When a Ga atom (bonded to 4 O; to 5 O without the defect; 2.76 Å from the defect) at interstitial H (charge +1; as a hydroxyl; nearest metals Ga at 2.5 Å, Ga at 2.5 Å, Ga at 2.6 Å, Ga at 2.8 Å and Ga at 2.8 Å) in amorphous Ga2O3 is calculated with LAK on r2SCAN geometries (remark: such values missed their lab check; a learned potential made the glass), the quadrupole coupling C_Q of ⁷¹Ga is 19.0 MHz.
We ran r²SCAN on a Ga atom (bonded to 5 O at 1.84 to 2.28 Å) in amorphous In-Ga oxide (In:Ga = 1:5) (defect-free, quenched sample 7) (remark: such values missed their lab check; a learned potential made the glass) and found that its quadrupole coupling C_Q of ⁷¹Ga is -25.5 MHz and its field-gradient asymmetry η is 0.45.
When a Ga atom (bonded to 4 O; 2.59 Å from the defect) at interstitial H (charge +1; as a hydroxyl; nearest metals Ga at 2.3 Å, In at 2.4 Å, Ga at 2.6 Å, In at 3.0 Å and In at 3.4 Å) in a-InGaO (In:Ga = 2:1) is calculated with LAK on r2SCAN geometries (remark: such values missed their lab check; a learned potential made the glass), the quadrupole coupling C_Q of ⁷¹Ga is 10.2 MHz.
We ran r²SCAN on a Ga atom (bonded to 4 O; to 5 O without the defect; 2.28 Å from the defect) at an O vacancy (charge +2; the missing O was bonded to 1 In, 1 Ga and 2 Zn; nearest metals Ga at 2.3 Å, Zn at 2.3 Å, Zn at 2.5 Å, In at 2.6 Å and Zn at 3.1 Å) in amorphous In-Ga-Zn oxide (In:Ga:Zn = 3:2:1) (remark: such values missed their lab check; a learned potential made the glass) and found that its quadrupole coupling C_Q of ⁷¹Ga is -19.0 MHz and its field-gradient asymmetry η is 0.58.
We ran r²SCAN on a Ga atom (bonded to 4 O; 3.97 Å from the defect) at an O vacancy (charge +2; the missing O was bonded to 4 Zn; nearest metals Zn at 2.4 Å, Zn at 2.8 Å, Zn at 3.0 Å, Zn at 3.1 Å and Ga at 3.6 Å) in amorphous indium gallium zinc oxide with an atomic ratio of In:Ga:Zn = 1:3:6 (remark: such values missed their lab check; a learned potential made the glass; includes a lasting rearrangement of the glass; the sign means little, as η is near 1) and found that its quadrupole coupling C_Q of ⁷¹Ga is 9.0 MHz and its field-gradient asymmetry η is 0.97.
When a Ga atom (bonded to 4 O at 1.84 to 1.90 Å) (the lower in coupling of 2 such) in amorphous In-Ga oxide (In:Ga = 1:2) (defect-free, quenched sample 4) is calculated with r²SCAN (remark: such values missed their lab check; a learned potential made the glass), the quadrupole coupling C_Q of ⁷¹Ga is -20.0 MHz and the field-gradient asymmetry η is 0.81.
When a Ga atom (neighbours O at 1.82, 1.89 and 1.91 Å; H at 1.57 Å; nearest metal In at 2.96 Å; 1.57 Å from the defect) at an O vacancy holding one H (charge -1; as H on metal; the missing O was bonded to 2 In, 1 Ga and 1 Zn; nearest metals In at 2.1 Å, Zn at 2.1 Å, Ga at 2.3 Å, In at 2.9 Å and Ga at 3.4 Å) in amorphous indium gallium zinc oxide with an atomic ratio of In:Ga:Zn = 2:3:1 is calculated with r²SCAN (remark: such values missed their lab check; a learned potential made the glass; it may ionize in a larger cell; metals trap two of the electrons, and in HSE06 such forms are almost never as stable as charge +1), the quadrupole coupling C_Q of ⁷¹Ga is 23.4 MHz and the field-gradient asymmetry η is 0.62.
When a Ga atom (bonded to 4 O; 3.86 Å from the defect) at an O vacancy holding two H (charge 0; as two H on metals; the missing O was bonded to 2 Ga and 1 Zn; nearest metals Ga at 1.8 Å, Zn at 2.0 Å, Zn at 3.0 Å, Zn at 3.1 Å and Ga at 3.2 Å) in a-GaZnO (Ga:Zn = 1:1) is calculated with HSE06 on r2SCAN geometries (remark: such values missed their lab check; a learned potential made the glass; includes a lasting rearrangement of the glass), the quadrupole coupling C_Q of ⁷¹Ga is 5.5 MHz.
When a Ga atom (with a share of the trapped electrons; neighbours O at 1.89, 1.93 and 2.00 Å; nearest metal Zn at 2.45 Å; 3.59 Å from the defect) at interstitial H (charge -1; as a hydroxyl; nearest metals Ga at 2.3 Å, Ga at 2.6 Å, Ga at 2.7 Å, Zn at 3.0 Å and Ga at 3.2 Å) in a-GaZnO (Ga:Zn = 5:1) is calculated with HSE06 on r2SCAN geometries (remark: such values missed their lab check; a learned potential made the glass; metals trap two of the electrons; includes a lasting rearrangement of the glass; the sign means little, as η is near 1), the quadrupole coupling C_Q of ⁷¹Ga is 28.6 MHz and the field-gradient asymmetry η is 0.99.
We ran r²SCAN on a Ga atom (bonded to 4 O; 3.46 Å from the defect) at an O vacancy holding one H (charge +1; as H on metal; the missing O was bonded to 2 Ga and 2 Zn; nearest metals Zn at 1.9 Å, Ga at 1.9 Å, Zn at 2.4 Å, Ga at 2.4 Å and Zn at 3.4 Å) in amorphous Ga-Zn oxide (Ga:Zn = 2:1) (remark: such values missed their lab check; a learned potential made the glass) and found that its quadrupole coupling C_Q of ⁷¹Ga is 13.9 MHz and its field-gradient asymmetry η is 0.71.
We ran HSE06 on r2SCAN geometries on a Ga atom (bonded to 4 O at 1.83 to 1.90 Å) in amorphous indium gallium zinc oxide with an atomic ratio of In:Ga:Zn = 1:2:1 (defect-free, melt-quenched sample 8) (remark: such values missed their lab check; a learned potential made the glass; the sign means little, as η is near 1) and found that its quadrupole coupling C_Q of ⁷¹Ga is -19.2 MHz.
We ran r²SCAN on a Ga atom (bonded to 5 O at 1.88 to 2.10 Å) (the higher in coupling of 2 such) in amorphous indium gallium zinc oxide with an atomic ratio of In:Ga:Zn = 2:1:1 (defect-free, melt-quenched sample 8) (remark: such values missed their lab check; a learned potential made the glass) and found that its quadrupole coupling C_Q of ⁷¹Ga is -16.5 MHz and its field-gradient asymmetry η is 0.75.
When a Ga atom (bonded to 4 O; 3.05 Å from the defect) at an O vacancy with one H 3.9 Å away (charge -1; as H on metal; the missing O was bonded to 1 Ga and 3 Zn; the metals nearest to the vacant site are Zn at 1.5 Å, Zn at 1.6 Å, Zn at 1.8 Å, Zn at 2.0 Å and Zn at 3.3 Å) in a-GaZnO (Ga:Zn = 1:2) is calculated with LAK on r2SCAN geometries (remark: such values missed their lab check; a learned potential made the glass; metals trap two of the electrons, and in HSE06 such forms are almost never as stable as charge +1), the quadrupole coupling C_Q of ⁷¹Ga is 17.4 MHz.
When a Ga atom (with a share of the trapped electrons; neighbours O at 1.89, 1.91 and 1.92 Å; nearest metal Zn at 2.45 Å; 3.36 Å from the defect) at interstitial H (charge -1; as a hydroxyl; nearest metals Zn at 2.5 Å, Zn at 2.6 Å, Ga at 2.7 Å, In at 2.9 Å and Zn at 3.0 Å) in amorphous indium gallium zinc oxide with an atomic ratio of In:Ga:Zn = 1:1:2 is calculated with HSE06 on r2SCAN geometries (remark: such values missed their lab check; a learned potential made the glass; metals trap two of the electrons, and in HSE06 such forms are almost never as stable as charge +1; includes a lasting rearrangement of the glass), the quadrupole coupling C_Q of ⁷¹Ga is -22.2 MHz and the field-gradient asymmetry η is 0.34.
When a Ga atom (bonded to 4 O at 1.82 to 1.88 Å) in a-InGaO (In:Ga = 1:1) (defect-free, melt-quenched sample 7) is calculated with HSE06 on r2SCAN geometries (remark: such values missed their lab check; a learned potential made the glass), the quadrupole coupling C_Q of ⁷¹Ga is 10.8 MHz.
We ran HSE06 on r2SCAN geometries on a Ga atom (bonded to 5 O; 3.87 Å from the defect) at an O vacancy holding two H (charge 0; as two H on metals; the missing O was bonded to 1 In, 1 Ga and 2 Zn; nearest metals Zn at 1.9 Å, Zn at 2.0 Å, In at 2.2 Å, Ga at 2.3 Å and Ga at 3.6 Å) in amorphous indium gallium zinc oxide with an atomic ratio of In:Ga:Zn = 1:4:1 (remark: such values missed their lab check; a learned potential made the glass; includes a lasting rearrangement of the glass) and found that its quadrupole coupling C_Q of ⁷¹Ga is 14.8 MHz.
When a Ga atom (bonded to 4 O at 1.82 to 1.88 Å) in amorphous indium gallium zinc oxide with an atomic ratio of In:Ga:Zn = 2:1:3 (defect-free, melt-quenched sample 7) is calculated with HSE06 on r2SCAN geometries (remark: such values missed their lab check; a learned potential made the glass), the quadrupole coupling C_Q of ⁷¹Ga is -6.7 MHz.
When a Ga atom (bonded to 4 O; 3.96 Å from the defect) at an O vacancy holding one H (charge -1; as H on metal; the missing O was bonded to 2 In, 1 Ga and 1 Zn; nearest metals In at 1.8 Å, Zn at 1.9 Å, Ga at 2.3 Å, In at 2.6 Å and Zn at 3.0 Å) in am-InGaZnO4 is calculated with HSE06 on r2SCAN geometries (remark: such values missed their lab check; a learned potential made the glass; it may ionize in a larger cell; metals trap two of the electrons, and in HSE06 such forms are almost never as stable as charge +1), the quadrupole coupling C_Q of ⁷¹Ga is 27.5 MHz.
When a Ga atom (bonded to 4 O; 2.53 Å from the defect) at an O vacancy (charge +2; the missing O was bonded to 1 In and 2 Ga; nearest metals Ga at 2.4 Å, In at 2.5 Å, Ga at 2.5 Å, Zn at 2.9 Å and Zn at 3.3 Å) in amorphous indium gallium zinc oxide with an atomic ratio of In:Ga:Zn = 1:3:2 is calculated with LAK on r2SCAN geometries (remark: such values missed their lab check; a learned potential made the glass), the quadrupole coupling C_Q of ⁷¹Ga is -29.7 MHz.
When a Ga atom (bonded to 4 O; 3.84 Å from the defect) at interstitial H (charge -1; as H on metal; nearest metals Zn at 1.8 Å, In at 1.8 Å, Zn at 3.2 Å, Ga at 3.4 Å and Ga at 3.7 Å) in amorphous indium gallium zinc oxide with an atomic ratio of In:Ga:Zn = 4:1:1 is calculated with r²SCAN (remark: such values missed their lab check; a learned potential made the glass; usually not the lowest form at this charge; includes a lasting rearrangement of the glass), the quadrupole coupling C_Q of ⁷¹Ga is 15.8 MHz and the field-gradient asymmetry η is 0.88.
When a Ga atom (bonded to 5 O; 2.49 Å from the defect) at interstitial H (charge +1; as a hydroxyl; nearest metals Ga at 2.5 Å, Ga at 2.5 Å, Zn at 2.6 Å, In at 2.7 Å and In at 2.7 Å) in amorphous indium gallium zinc oxide with an atomic ratio of In:Ga:Zn = 2:1:2 is calculated with LAK on r2SCAN geometries (remark: such values missed their lab check; a learned potential made the glass; includes a lasting rearrangement of the glass), the quadrupole coupling C_Q of ⁷¹Ga is -12.0 MHz.
We ran LAK on r2SCAN geometries on a Ga atom (bonded to 4 O; to 5 O without the defect; 3.96 Å from the defect) at an O vacancy (charge +2; the missing O was bonded to 4 Zn; nearest metals Zn at 1.9 Å, Zn at 2.0 Å, Zn at 2.2 Å, Zn at 2.5 Å and Zn at 3.4 Å) in amorphous indium gallium zinc oxide with an atomic ratio of In:Ga:Zn = 1:1:4 (remark: such values missed their lab check; a learned potential made the glass; includes a lasting rearrangement of the glass) and found that its quadrupole coupling C_Q of ⁷¹Ga is -18.2 MHz.
We ran r²SCAN on a Ga atom (bonded to 4 O; 3.60 Å from the defect) at interstitial H (charge -1; as H on metal; nearest metals In at 1.9 Å, In at 2.0 Å, Zn at 2.5 Å, In at 3.0 Å and In at 3.6 Å) in amorphous indium gallium zinc oxide with an atomic ratio of In:Ga:Zn = 10:1:1 (remark: such values missed their lab check; a learned potential made the glass; usually not the lowest form at this charge) and found that its quadrupole coupling C_Q of ⁷¹Ga is -18.8 MHz and its field-gradient asymmetry η is 0.67.
We ran r²SCAN on a Ga atom (bonded to 4 O; 2.43 Å from the defect) at interstitial H (charge -1; as a hydroxyl; nearest metals Ga at 2.4 Å, Zn at 2.6 Å, Zn at 2.7 Å, Zn at 2.8 Å and Zn at 2.8 Å) in amorphous Ga-Zn oxide (Ga:Zn = 1:5) (remark: such values missed their lab check; a learned potential made the glass; metals trap two of the electrons, and in HSE06 such forms are almost never as stable as charge +1; includes a lasting rearrangement of the glass) and found that its quadrupole coupling C_Q of ⁷¹Ga is -21.7 MHz and its field-gradient asymmetry η is 0.12.